DFT results

Ti3SiC2 [P63/mmc], H trapped at a vacancy of C, H next to 6 Ti
functional: r2SCAN+rVV10 on rescaled r2SCAN geometries
remark: not checked against measurements
vacancy trapping energy of interstitial hydrogen neglecting zero-point energy (positive when trapping is favorable): 1.28 eV
zero-point-corrected vacancy binding energy E_bind of interstitial H (ZPE from r2SCAN, positive when binding is favorable): 1.25 eV

pristine (001) facet of monoclinic-phase ZrO2, ordered monolayer of the sulfonic acid C8H18O3S (R-SO3H → RSO3* + H*, R = octyl, H* on a surface anion), 3.73 molecules per nm², 1 per cell
functional: rev-vdW-DF2
remark: not checked against measurements; the surface may rebuild to a lower form
ΔE_rxn per molecule (vs uncoated surface + gas, negative if favourable): -3.31 eV
monolayer formation energy per unit area from the uncoated surface and the gas (negative if favourable): -12.3 eV/nm²

Bi_n (n = 5) on O-precovered Mo(110) (½ ML O in threefold hollows, 2×1 periodicity), unreacted with the surface
functional: PBEsol
remark: the same calculation in r2SCAN+rVV10 missed its lab check; a larger cell may hold a lower, longer shape; rests on an intact structure that is metastable against reacting with the surface; the flat form isn't level
flat-lying to heaped or upright conversion energy: 0.20 eV

periclase (magnesium oxide), complex of lithium incorporated on the magnesium sublattice and scandium incorporated on the magnesium sublattice (Li_Mg–Sc_Mg), charge 0, atom: Sc with 6 O at 2.06 to 2.15 Å, part of the defect
functional: PBEsol ΔSCF on r2SCAN geometries
remark: such values missed their lab check, which had only other elements
ΔE_B(Sc 2p) relative to Sc_Mg (q = +1): -0.47 eV

monolayer Al2Te3 in the α-In2Se3 structure, in a form that is polar, but stacked as AbBaC, on its own relaxed lattice
functional: LDA
remark: not checked against measurements; the gap closes away from the polar form, so it's sensitive to the k-mesh
energy difference ΔE with respect to the polar phase: 7.10 meV per 5-atom cell

interstitial H near the interface of amorphous SiO2 on monolayer MoS2, 0.4 Å into the monolayer MoS2 from interface 1, bonded to 1 O at charge +1, bonded to 1 S at charge -1, Fermi level at the VBM of monolayer MoS2, against H2 molecules
functional: HISS
remark: one site in one model; includes a wider rearrangement of the stack; its depth differs with its charge; not checked against measurements
formation energy of the defect with charge q = +1: -0.26 eV

amorphous mixed oxide of indium, gallium and zinc in the atomic proportions 2:1:2, O atom (of those within 4 Å) whose 1s level changes most at an O vacancy (charge 0)
functional: r2SCAN with a full core hole
remark: such values missed their lab check; a learned potential made the glass; some sites may ionize in a larger cell; some sites include a lasting rearrangement of the glass
highest value over 27 sites of the oxygen K-edge X-ray absorption onset shift, referenced to the same atom without the defect: 0.33 eV
1σ(ΔE_onset) for O K-edge absorption over 27 sites: 0.34 eV
O K-edge XAS onset shift versus the same atom in the defect-free cell, averaged over 5 sites with 2 In, 1 Ga and 1 Zn neighbours: -0.28 eV
mean change in the oxygen K-edge X-ray absorption onset energy of the same atom on introducing the defect (3 sites coordinated to 1 In and 2 Ga): -0.21 eV

amorphous In-Ga oxide (In:Ga = 1:2), Ga atom (neighbours O at 1.81, 1.85, 1.98 and 1.98 Å; nearest metal In at 2.90 Å; 4.48 Å from the defect) at an O vacancy holding one H (charge 0; as H on metal; the missing O was bonded to 1 In and 2 Ga; nearest metals Ga at 1.7 Å, Ga at 1.9 Å, Ga at 3.0 Å, Ga at 3.2 Å and In at 3.3 Å)
functional: HSE06 on r2SCAN geometries
remark: not checked against measurements; a learned potential made the glass; it may ionize in a larger cell; this method's Ga and In couplings were 30 to 70% too small in two measured radicals; the isotropic part lacks core polarization; this form is never the stable one in HSE06
isotropic average Tr(A)/3 of the ⁶⁹Ga hyperfine tensor: 1079 MHz
smallest-magnitude principal value of the ⁶⁹Ga hyperfine tensor: 1034 MHz
principal ⁶⁹Ga hyperfine coupling constant of intermediate magnitude: 1036 MHz
largest-magnitude principal value of the ⁶⁹Ga hyperfine tensor: 1168 MHz